First-principles data

| formula | case | functional | remark | result |
|---|---|---|---|---|
| crystalline Re<sub>3</sub>Os gate electrode on HfSiO<sub>4</sub> | - | r²SCAN | a learned potential made the glass; this method failed its lab check | effective work function 4.781 eV |
| P213 RuSi(100) on P-3m1 La2O3(0001) | - | r2SCAN+rVV10 | - | work of separation 1.63 J/m²; shortest distance across 1.72 Å; interface dipole 1.38 eV |
| MgSiN<sub>2</sub>(010) (β-NaFeO2 type)–Ag(111) interface | - | r2SCAN+rVV10 | this method failed its lab check | work of separation 0.98 J/m²; work of adhesion (at most twice the metal's surface energy) 0.98 J/m²; contact angle 102 degrees |
| NiB on Si(110) | - | r2SCAN with HSE06 band edges | this method failed its lab check | electron barrier 0.55 eV; hole barrier 0.57 eV |
| interfacial Sb_Ge or Sb_Si defect in the Ge/Si(110) heterostructure | 1.59×10¹⁴ cm⁻² | HSE | - | energy relative to the main interface site (in place of Si, in the interior of Si) -0.02 eV; energy relative to the main interface site (in place of Si, in the third atomic layer of Si) 0.01 eV; energy relative to the main interface site (in place of Ge, in the second atomic layer of Ge) 0.00 eV; energy relative to the main interface site (in place of Ge, in the interior of Ge) -0.02 eV |
| Ti<sub>3</sub>Ir/F-terminated diamond(100) Schottky junction | - | r2SCAN with HSE06 band edges | this method failed its lab check | electron barrier 0.31 eV; hole barrier 4.99 eV |
| AgNbO<sub>3</sub>/BiScO<sub>3</sub>, coherently strained to (001)-oriented BiScO<sub>3</sub> | - | a dielectric-dependent hybrid + SOC | - | hole barrier from the first layer into the second 0.147 eV; computed first layer's gap 2.216 eV; computed second layer's gap 3.488 eV |
| Rb<sub>2</sub>PtC<sub>2</sub>(10-10) covered by MoB<sub>2</sub>(01-12) | - | r2SCAN+rVV10 | - | shortest distance across 2.32 Å; interface dipole 3.57 eV |
| KPrS<sub>2</sub>(10-14) covered by NiSi(111) | - | r2SCAN+rVV10 | this method failed a lab check: work of separation | work of separation 1.12 J/m² |
| Sr<sub>2</sub>TiO<sub>4</sub>(001) covered by rhombohedral BaTiO<sub>3</sub>(11-20) | - | r2SCAN+rVV10 | - | work of separation 0.73 J/m²; shortest distance across 2.41 Å; interface dipole 1.02 eV |
| MoSe<sub>2</sub>(0001)/HfS<sub>2</sub>(0001) | - | r2SCAN+rVV10 with HSE06 band edges | - | valence offset (film less substrate) 1.48 eV; conduction offset (film less substrate) 1.04 eV |
| Si(111) covered by β-Si<sub>3</sub>N<sub>4</sub> | - | r2SCAN+rVV10 | not checked against measurements | electronic permittivity of the film along the normal 4.10 |